{"formula": "OH-terminated amorphous SiO2 (4.1 OH nm⁻²)", "case": "reaction O-[C3H9Si]* + HfCp(NMe2)3 → O-Hf(C5H5)(NMe2)2* + [C3H9Si]NMe2 (HfCp(NMe2)3 = (cyclopentadienyl)tris(dimethylamido)hafnium) at a full inhibitor layer of (dimethylamino)trimethylsilane (bound by SiMe3(NMe2) + H* → SiC3H9* + C2H7N; 2.8 per nm²), less one molecule per cell,, 1.45 nm² supercell, gas pressure 10 Pa", "xc": "transition-state theory on HSE06-D3(BJ)//r2SCAN+rVV10", "remark": "not checked against measurements; one patch of a glass that a learned potential made; the slab has a lower form; with estimated vibrations", "log10[k(250 °C)/s⁻¹] for the adsorbed precursor state reacting": -15.4}